With r²SCAN, we obtain for Ti3NbAl2C2 (P3m1) a compression modulus of 157 GPa. With r²SCAN, we obtain for In2Ga4O9 (P-3c1) a compression modulus of 211 GPa. Calculations on Ti6VO12 (P-1) with r2SCAN+U yield a compression modulus of 205 GPa. With r²SCAN, we obtain for V4Mo3 (R-3m) a compression modulus of 228 GPa. With r2SCAN+rVV10, we obtain for C6H16O4SSn (P-1) a compression modulus of 12 GPa. With r2SCAN+rVV10, we obtain for Ba2Ca2BiSbS (I4mm) a compression modulus of 38 GPa. With r²SCAN, we obtain for MnRh5Zn4 (P4/mmm) a compression modulus of 191 GPa. With r2SCAN+U, we obtain for Ni2CoTeO6 (R3) a compression modulus of 176 GPa. Calculations on Co5SiB2 (I4/mcm) with r²SCAN yield a compression modulus of 246 GPa. Calculations on V3GaAl (C2/m) with r²SCAN yield a compression modulus of 119 GPa. Calculations on Mn2CoGa (Imm2) with r²SCAN yield a compression modulus of 115 GPa. With r2SCAN+U, we obtain for Ba3CrSb2O9 (P-3m1) a compression modulus of 151 GPa. Calculations on V3Cu (Cmmm) with r²SCAN yield a compression modulus of 185 GPa. Calculations on MgMoSn4 (I4/mcm) with r²SCAN yield a compression modulus of 73 GPa. Calculations on AgF2 (Pbcn) with r2SCAN+rVV10 yield a compression modulus of 43 GPa. With r²SCAN, we obtain for Sr5Al2Bi (I4/mcm) a compression modulus of 26 GPa. With r²SCAN, we obtain for V3Ga (Cmcm) a compression modulus of 158 GPa. With r²SCAN, we obtain for Cu2Au4Al (I4/mmm) a compression modulus of 138 GPa. With r²SCAN, we obtain for Ba2Sr3Mg3 (Immm) a compression modulus of 14 GPa. Calculations on Hf3Al (Pm-3m) with r²SCAN yield a compression modulus of 113 GPa. With r2SCAN+U, we obtain for NiV9O15 (P-1) a compression modulus of 225 GPa. Calculations on CaPd7As2 (I4/mmm) with r²SCAN yield a compression modulus of 130 GPa. Calculations on BaPt2Cu3 (P6/mmm) with r²SCAN yield a compression modulus of 111 GPa. With r²SCAN, we obtain for V10Si6P (P-31m) a compression modulus of 199 GPa. With r2SCAN+U, we obtain for CuFeAu2O6 (C2/c) a compression modulus of 140 GPa. With r²SCAN, we obtain for YMgInGa (Pmmm) a compression modulus of 62 GPa. With r²SCAN, we obtain for Sr3IrGa (Pmmn) a compression modulus of 25 GPa. Calculations on Ba6Ga2O (P21/c) with r²SCAN yield a compression modulus of 18 GPa. Calculations on Ti4AgIn3 (I4/mmm) with r²SCAN yield a compression modulus of 103 GPa. Calculations on Sr3RuO6 (R-3) with r²SCAN yield a compression modulus of 98 GPa. Calculations on Pd3B (P6_322) with r²SCAN yield a compression modulus of 185 GPa. With r²SCAN, we obtain for ScGe2 (Cmcm) a compression modulus of 86 GPa.